Calculated properties

Meep, on r2SCAN+U with the gap of HSE06 gives double perovskite Sr2NiMoO6 [I4/m, no. 87] (gap: HSE06, wavelength: 248, period: 100, width: 30, height: 180) a WGP extinction ratio at 248 nm of 62.9 dB and a wire grid polarizer transmission (248 nm) of 34 %. r2SCAN predicts that a Cr2GaC(10-11) slab [P63/mmc, no. 194] has a surface energy γ of 2.00 J/m^2. Boltzmann equation in PET-OMat, on a structure that the potential relaxed and DFT didn't predicts that SrMgCrF7 [P21/c, no. 14] (temperature: 300) (remark: without scattering by spins) has an average lattice thermal conductivity at 300 K from the Boltzmann transport equation with a machine-learned potential of 0.98 W m⁻¹ K⁻¹, a maximum directional lattice thermal conductivity κ_lat at T = 300 K (BTE with MLIP force constants) of 1.06 W m⁻¹ K⁻¹, a min. principal κL (300 K, BTE, MLIP) of 0.85 W m⁻¹ K⁻¹, a MLIP-based Boltzmann-transport lattice thermal conductivity anisotropy (highest/lowest direction) at 300 K of 1.25, a κL,avg (300 K, isotopically pure, BTE, MLIP) of 0.98 W m⁻¹ K⁻¹ and a phonon thermal conductivity along a at 300 K from the BTE with MLIP force constants of 0.86 W m⁻¹ K⁻¹. r2SCAN+rVV10 predicts that AlSbO3 [R-3] has a ΔEf of -2.41 eV/atom. r2SCAN gives V2P [Pnma, no. 62] a TDDFT absorption depth at 30.4 nm of 29.2 nm, a TDDFT absorption depth at 58.4 nm of 9.2 nm, a R(30.4 nm) from TDDFT of 0.21 % and a R(58.4 nm) from TDDFT of 36.9 %. r2SCAN gives a CsCl-type ScRh(110) slab a surface energy γ of 1.83 J/m^2. HSE06 gives ScGaN2 [Pmc21, no. 26] a theoretical bandgap energy of 3.65 eV. Boltzmann equation in r2SCAN+rVV10 predicts that CdBeSe2 [I-42d, no. 122] (temperature: 300) has an average lattice thermal conductivity at 300 K from the Boltzmann transport equation with r2SCAN of 7.29 W m⁻¹ K⁻¹, a κ_lat along the lowest-conductivity axis (T = 300 K, BTE, r²SCAN) of 6.31 W m⁻¹ K⁻¹, a κL,max/κL,min at 300 K (r2SCAN, BTE) of 1.23, an average frequency-normalised phonon linewidth at 300 K (Boltzmann transport, r2SCAN) of 0.88 % and a Wigner coherence term as a fraction of the total lattice thermal conductivity at 300 K (r2SCAN, Boltzmann transport) of 1.56 %.